Calculated properties

## MgAg5Ga6 [C2/m], (010) surface, 13.2 Å film
HSE06 hybrid DFT results
remark: doubtful: it includes the strain energy of another functional's geometry
surface energy per unit area: 0.71 J m⁻²